C15 CaPd2 (Fd-3m), at 4 GPa
functional: PBEsol
density of states within about 0.2 eV of the Fermi level: 0.567 states/eV per atom

Ag3Ni2Co (Cm), at the lattice parameters of CoNi2Cu3
functional: vdW-DF-C09
density of states within about 0.2 eV of the Fermi level: 1.337 states/eV per atom
spin polarisation near the Fermi level: -72.58 %
largest spin moment on one atom: 1.318 μB

CdI2-type platinum(IV) selenide, -3% biaxial (0001) strain at constant perpendicular cell length
functional: PBE+D3(BJ)
density of states within about 0.2 eV of the Fermi level: 0.259 states/eV per atom
mean Fermi velocity: 5.011 10⁵ m/s
energy relative to the unstrained cell: 30.77 meV/atom
mean in-plane stress, positive in tension: -8.533 GPa

CSi7 (Cm)
functional: GFN1-xTB (tight binding)
density of states within about 0.2 eV of the Fermi level: 0.037 states/eV per atom

HfSTe, two-dimensional structure, at the lattice parameters of ReSTe
functional: r2SCAN
density of states within about 0.2 eV of the Fermi level: 1.189 states/eV per atom

auricupride (Cu3Au)
functional: r2SCAN
density of states within about 0.2 eV of the Fermi level: 0.288 states/eV per atom
mean Fermi velocity: 9.079 10⁵ m/s

Pb2Hf3Ca3C2 (P-4m2), at the lattice parameters of Ca3Hf3Sn2C2
functional: r2SCAN
density of states within about 0.2 eV of the Fermi level: 0.505 states/eV per atom

SnK4P2 (R-3m)
functional: PBEsol
density of states within about 0.2 eV of the Fermi level: 0.834 states/eV per atom
shear modulus (Hill average): 7.61 GPa
Young's modulus (Hill average): 19.64 GPa
elastic constant C11: 31.83 GPa
elastic constant C12: 12.40 GPa
elastic constant C13: 9.10 GPa

GeBiGaSe4 (I-4m2), on the lattice of GeBiSbSe4
functional: r2SCAN
remark: doubtful
density of states within about 0.2 eV of the Fermi level: 0.146 states/eV per atom

Co3IrRu2Ta2 (C2/m), +1.5% (001) biaxial strain
functional: PBE
density of states within about 0.2 eV of the Fermi level: 0.991 states/eV per atom

ZrSi3C2Ge2 (P3m1)
functional: PBEsol
remark: doubtful
density of states within about 0.2 eV of the Fermi level: 0.130 states/eV per atom

Mn3Fe3GaGe (P4mm), +2.25% biaxial strain in the (001) plane
functional: r2SCAN
density of states within about 0.2 eV of the Fermi level: 0.771 states/eV per atom
spin polarisation near the Fermi level: -65.59 %
largest spin moment on one atom: 3.044 μB